Q: What does DD-r2SCAN + one-dimensional multiphonon theory with HSE06 coupling give for Sc on Si's site in 3C-SiC in F-43m (net spin 1 μB at charge 0 and 0 μB at charge -1) (remark: from an extrapolated curve; near or past the s-wave limit, so it only shows fast capture; such values missed their lab check badly, and real capture can be far faster)?
A: The hole capture cross section by direct multiphonon emission at room temperature for the defect in charge state -1 is 5.1e-14 cm².

Task: estimate the DD-r2SCAN + one-dimensional multiphonon theory with HSE06 coupling result for a F-on-O substitution (F<sub>O</sub>) in sinoite (Si<sub>2</sub>N<sub>2</sub>O) (net spin 0 μB at charge +1 and 1 μB at charge 0) (remark: one charge is never the lowest (negative U); one vibration describes it poorly; from an extrapolated curve; other routes probably dominate; near or past the s-wave limit, so it only shows fast capture; such values missed their lab check badly, and real capture can be far faster).
Answer: electron capture cross section by direct multiphonon emission at room temperature for the defect in charge state +1 4e-13 cm²

Task: estimate the HISS + one-dimensional multiphonon theory with HSE06 coupling result for N in an interstitial position (N<sub>i</sub>) in ZrHfO<sub>4</sub> in Pc (net spin 1 μB at charge -2 and 0 μB at charge -3) (remark: one charge is never the lowest (negative U); the same atoms are lower as another defect; such values missed their lab check badly, and real capture can be far faster).
Answer: electron capture cross section by direct multiphonon emission at room temperature for the defect in charge state -2 4.3e-22 cm²

Q: What does r2SCAN + one-dimensional multiphonon theory with HSE06 coupling give for a Pt-on-Al substitution (Pt<sub>Al</sub>) in w-AlN (net spin 3 μB at charge 0 and 2 μB at charge -1) (remark: other routes probably dominate; such values missed their lab check badly, and real capture can be far faster)?
A: The hole capture cross section by direct multiphonon emission at room temperature for the defect in charge state -1 is 9.1e-23 cm².

Q: What does r2SCAN + one-dimensional multiphonon theory with HSE06 coupling give for Zr on Si's site next to interstitial O in α-quartz SiO2 in P3221 (net spin 0 μB at charge 0 and 1 μB at charge -1) (remark: a lower electronic state was found; from an extrapolated curve; such values missed their lab check badly, and real capture can be far faster)?
A: The electron capture cross section by direct multiphonon emission at room temperature for the defect in charge state 0 is 4.9e-16 cm².

Q: What does r2SCAN + one-dimensional multiphonon theory with HSE06 coupling give for N on O's site next to a vacancy of O in beta-Ga2O3 in C2/m (on the O site with 3 Ga neighbours at a mean 1.91 Å and the O site with 4 Ga neighbours at a mean 2.01 Å, net spin 1 μB at charge 0 and 0 μB at charge -1, in a metastable form at charge -1) (remark: one charge is never the lowest (negative U); the host also self-traps holes; other routes probably dominate; such values missed their lab check badly, and real capture can be far faster)?
A: The hole capture cross section by direct multiphonon emission at room temperature for the defect in charge state -1 is 2.7e-17 cm².

Q: What does HSE06 + one-dimensional multiphonon theory give for a vacant O site (Va<sub>O</sub>) in tetragonal GeO<sub>2</sub> (net spin 1 μB at charge +1 and 0 μB at charge 0) (remark: one charge is never the lowest (negative U); other routes probably dominate; depends on where the coupling is taken; such values missed their lab check badly, and real capture can be far faster)?
A: The hole capture cross section by direct multiphonon emission at room temperature for the defect in charge state 0 is 1.9e-21 cm², the hole capture cross section by direct multiphonon emission at 150 K for the defect in charge state 0 is 9.2e-22 cm², the hole capture cross section by direct multiphonon emission at 450 K for the defect in charge state 0 is 4.3e-21 cm², the nonradiative hole capture coefficient at room temperature, direct multiphonon emission, for a centre initially in charge state 0 is 2e-14 cm³/s and the local Arrhenius activation energy of the cross-section for capturing a hole at charge 0, near 300 K is 0.05 eV.

Q: What does HISS + one-dimensional multiphonon theory with HSE06 coupling give for H in an interstitial position paired with the O self-interstitial (H<sub>i</sub>–O<sub>i</sub>) in bixbyite In<sub>2</sub>O<sub>3</sub> in Ia-3 (net spin 1 μB at charge +2 and 0 μB at charge +1, in a metastable form at charge +1) (remark: the pair isn't bound at some charges; the host also self-traps holes; the repulsion is overstated; such values missed their lab check badly, and real capture can be far faster)?
A: The hole capture cross section by direct multiphonon emission at room temperature for the defect in charge state +1 is 1.5e-20 cm².

Q: What does r2SCAN + one-dimensional multiphonon theory with HSE06 coupling give for a C substitutional paired with Cr in an interstitial position (C<sub>Si</sub>–Cr<sub>i</sub>) in diamond cubic Si (net spin 5 μB at charge +1 and 4 μB at charge 0, in a metastable form at charge +1) (remark: the pair isn't bound at some charges; the carrier changes its orbital on the way; from an extrapolated curve; near or past the s-wave limit, so it only shows fast capture; such values missed their lab check badly, and real capture can be far faster)?
A: The electron capture cross section by direct multiphonon emission at room temperature for the defect in charge state +1 is 1.4e-13 cm².

Task: estimate the r2SCAN + one-dimensional multiphonon theory with HSE06 coupling result for a Pd-on-Ti substitution (Pd<sub>Ti</sub>) in tetragonal TiSrO<sub>3</sub> (net spin 0 μB at charge 0 and 1 μB at charge -1) (remark: depends on the cell's size; may include a distortion of the host itself; such values missed their lab check badly, and real capture can be far faster).
Answer: electron capture cross section by direct multiphonon emission at room temperature for the defect in charge state 0 1.4e-17 cm²

Q: What does HSE06 + one-dimensional multiphonon theory give for a Be-on-Al substitution (Be<sub>Al</sub>) in α-Al<sub>2</sub>O<sub>3</sub> in R-3c (net spin 1 μB at charge 0 and 0 μB at charge -1) (remark: from an extrapolated curve; near or past the s-wave limit, so it only shows fast capture; such values missed their lab check badly, and real capture can be far faster)?
A: The hole capture cross section by direct multiphonon emission at room temperature for the defect in charge state -1 is 1.7e-13 cm², the hole capture cross section by direct multiphonon emission at 150 K for the defect in charge state -1 is 3.6e-13 cm², the hole capture cross section by direct multiphonon emission at 450 K for the defect in charge state -1 is 1.1e-13 cm², the nonradiative hole capture coefficient at room temperature, direct multiphonon emission, for a centre initially in charge state -1 is 1.4e-06 cm³/s and the local Arrhenius activation energy of the cross-section for capturing a hole at charge -1, near 300 K is -0.03 eV.

Task: estimate the HISS + one-dimensional multiphonon theory with HSE06 coupling result for an Al-on-Si substitution paired with a vacant N site (Al<sub>Si</sub>–Va<sub>N</sub>) in β-Si<sub>3</sub>N<sub>4</sub> (on the N site with 3 Si neighbours at a mean 1.73 Å, net spin 1 μB at charge +1 and 0 μB at charge 0) (remark: one charge is never the lowest (negative U); the carrier changes its orbital on the way; from an extrapolated curve; such values missed their lab check badly, and real capture can be far faster).
Answer: hole capture cross section by direct multiphonon emission at room temperature for the defect in charge state 0 2.6e-16 cm²

Task: estimate the DD-r2SCAN + one-dimensional multiphonon theory with HSE06 coupling result for N in an interstitial position (N<sub>i</sub>) in monoclinic ZrO<sub>2</sub> in P2<sub>1</sub>/c (net spin 1 μB at charge -2 and 0 μB at charge -3) (remark: one charge is never the lowest (negative U); the carrier changes its orbital on the way; the host also self-traps holes; from an extrapolated curve; other routes probably dominate; such values missed their lab check badly, and real capture can be far faster).
Answer: hole capture cross section by direct multiphonon emission at room temperature for the defect in charge state -3 4.1e-19 cm²

Task: estimate the r2SCAN + one-dimensional multiphonon theory with HSE06 coupling result for a Fe-on-Ti substitution (Fe<sub>Ti</sub>) in anatase TiO<sub>2</sub> (net spin 4 μB at charge +2 and 3 μB at charge +1) (remark: the same atoms are lower as another defect; the spin is unsure; the host also self-traps holes; from an extrapolated curve; such values missed their lab check badly, and real capture can be far faster).
Answer: hole capture cross section by direct multiphonon emission at room temperature for the defect in charge state +1 3.2e-17 cm²

Q: What does HSE06 + one-dimensional multiphonon theory give for a vacant Si site (Va<sub>Si</sub>) in zircon-type ZrSiO<sub>4</sub> (net spin 2 μB at charge 0 and 1 μB at charge -1) (remark: the same atoms are lower as another defect; from an extrapolated curve; such values missed their lab check badly, and real capture can be far faster)?
A: The electron capture cross section by direct multiphonon emission at room temperature for the defect in charge state 0 is 1.3e-24 cm², the electron capture cross section by direct multiphonon emission at 450 K for the defect in charge state 0 is 4.9e-23 cm² and the direct multiphonon electron capture coefficient at room temperature for the defect in charge state 0 is 7.2e-18 cm³/s.

Task: estimate the r2SCAN + one-dimensional multiphonon theory with HSE06 coupling result for the As self-interstitial (As<sub>i</sub>) in zinc-blende GaAs (net spin 0 μB at charge +1 and 1 μB at charge 0, in a metastable form at charge 0) (remark: one vibration describes it poorly; such values missed their lab check badly, and real capture can be far faster).
Answer: hole capture cross section by direct multiphonon emission at room temperature for the defect in charge state 0 4.7e-17 cm²

Q: What does HSE06 + one-dimensional multiphonon theory give for a vacant B site (Va<sub>B</sub>) in hexagonal BN (net spin 1 μB at charge 0 and 2 μB at charge -1) (remark: may be a broken-symmetry spin state; other routes probably dominate; such values missed their lab check badly, and real capture can be far faster)?
A: The hole capture cross section by direct multiphonon emission at room temperature for the defect in charge state -1 is 6.6e-21 cm², the hole capture cross section by direct multiphonon emission at 150 K for the defect in charge state -1 is 1e-20 cm², the hole capture cross section by direct multiphonon emission at 450 K for the defect in charge state -1 is 6.9e-21 cm², the nonradiative hole capture coefficient at room temperature, direct multiphonon emission, for a centre initially in charge state -1 is 5e-14 cm³/s and the local Arrhenius activation energy of the cross-section for capturing a hole at charge -1, near 300 K is -0.01 eV.

Task: estimate the DD-r2SCAN + one-dimensional multiphonon theory with HSE06 coupling result for a Pt-on-Ga substitution (Pt<sub>Ga</sub>) in zinc-blende GaP in F-43m (net spin 2 μB at charge +1 and 3 μB at charge 0) (remark: the spin is unsure; from an extrapolated curve; such values missed their lab check badly, and real capture can be far faster).
Answer: hole capture cross section by direct multiphonon emission at room temperature for the defect in charge state 0 1.4e-15 cm²

Task: estimate the DD-r2SCAN + one-dimensional multiphonon theory with HSE06 coupling result for H in an interstitial position (H<sub>i</sub>) in wurtzite BeO (net spin 1 μB at charge 0 and 0 μB at charge -1) (remark: one charge is never the lowest (negative U); such values missed their lab check badly, and real capture can be far faster).
Answer: electron capture cross section by direct multiphonon emission at room temperature for the defect in charge state 0 1.4e-20 cm²

Task: estimate the HISS + one-dimensional multiphonon theory with HSE06 coupling result for a F-on-O substitution (F<sub>O</sub>) in A-type La<sub>2</sub>O<sub>3</sub> (on the O site with 6 La neighbours at a mean 2.73 Å, net spin 0 μB at charge +1 and 1 μB at charge 0) (remark: from an extrapolated curve; other routes probably dominate; such values missed their lab check badly, and real capture can be far faster).
Answer: electron capture cross section by direct multiphonon emission at room temperature for the defect in charge state +1 2.2e-15 cm²

Q: What does r2SCAN + one-dimensional multiphonon theory with HSE06 coupling give for Al on Y's site in cubic Y2O3 in Ia-3 (on the Y site with 6 O neighbours at a mean 2.28 Å, net spin 0 μB at charge 0 and 1 μB at charge -1) (remark: the carrier changes its orbital on the way; from an extrapolated curve; such values missed their lab check badly, and real capture can be far faster)?
A: The electron capture cross section by direct multiphonon emission at room temperature for the defect in charge state 0 is 5.5e-17 cm².

Q: What does HSE06 + one-dimensional multiphonon theory give for N on O's site next to Zn on Ga's site in InGaZnO4 in P2/m (with its cations ordered, on the O site with 2 Ga + 2 Zn neighbours at a mean 1.99 Å, net spin 2 μB at charge 0 and 1 μB at charge -1, in a metastable form at charge -1) (remark: one charge is never the lowest (negative U); the pair isn't bound at some charges; other routes probably dominate; near or past the s-wave limit, so it only shows fast capture; such values missed their lab check badly, and real capture can be far faster)?
A: The hole capture cross section by direct multiphonon emission at room temperature for the defect in charge state -1 is 8.3e-15 cm², the hole capture cross section by direct multiphonon emission at 150 K for the defect in charge state -1 is 9.2e-15 cm², the hole capture cross section by direct multiphonon emission at 450 K for the defect in charge state -1 is 9.7e-15 cm², the nonradiative hole capture coefficient at room temperature, direct multiphonon emission, for a centre initially in charge state -1 is 6.7e-08 cm³/s and the local Arrhenius activation energy of the cross-section for capturing a hole at charge -1, near 300 K is 0.01 eV.

Q: What does HISS + one-dimensional multiphonon theory with HSE06 coupling give for antisite In on the P sublattice (In<sub>P</sub>) in ZB InP (net spin 3 μB at charge +1 and 2 μB at charge 0) (remark: from an extrapolated curve; other routes probably dominate; depends on where the coupling is taken; such values missed their lab check badly, and real capture can be far faster)?
A: The electron capture cross section by direct multiphonon emission at room temperature for the defect in charge state +1 is 1.8e-20 cm².

Q: What does DD-r2SCAN + one-dimensional multiphonon theory with HSE06 coupling give for a C-on-O substitution paired with a vacant O site (C<sub>O</sub>–Va<sub>O</sub>) in m-HfO<sub>2</sub> (on the O site with 4 Hf neighbours at a mean 2.20 Å and the O site with 3 Hf neighbours at a mean 2.08 Å, net spin 0 μB at charge +2 and 1 μB at charge +1, in a metastable form at charge +2) (remark: one charge is never the lowest (negative U); a lower electronic state was found; the carrier changes its orbital on the way; one vibration describes it poorly; the host also self-traps holes; such values missed their lab check badly, and real capture can be far faster)?
A: The hole capture cross section by direct multiphonon emission at room temperature for the defect in charge state +1 is 7.3e-21 cm².

Q: What does HISS + one-dimensional multiphonon theory with HSE06 coupling give for a Fe-on-Ga substitution paired with a vacant Ga site (Fe<sub>Ga</sub>–Va<sub>Ga</sub>) in wurtzite GaN (net spin 5 μB at charge -1 and 6 μB at charge -2) (remark: may be a broken-symmetry spin state; the spin is unsure; from an extrapolated curve; other routes probably dominate; such values missed their lab check badly, and real capture can be far faster)?
A: The hole capture cross section by direct multiphonon emission at room temperature for the defect in charge state -2 is 2.4e-22 cm².

Task: estimate the HISS + one-dimensional multiphonon theory with HSE06 coupling result for a vacancy of O in cubic Sc2O3 in Ia-3 (net spin 0 μB at charge +2 and 1 μB at charge +1) (remark: other routes probably dominate; depends on where the coupling is taken; such values missed their lab check badly, and real capture can be far faster).
Answer: electron capture cross section by direct multiphonon emission at room temperature for the defect in charge state +2 2.3e-18 cm²

Task: estimate the r2SCAN + one-dimensional multiphonon theory with HSE06 coupling result for a Cr-on-Mg substitution (Cr<sub>Mg</sub>) in periclase (MgO) (net spin 3 μB at charge +1 and 4 μB at charge 0) (remark: from an extrapolated curve; such values missed their lab check badly, and real capture can be far faster).
Answer: electron capture cross section by direct multiphonon emission at room temperature for the defect in charge state +1 2.7e-14 cm²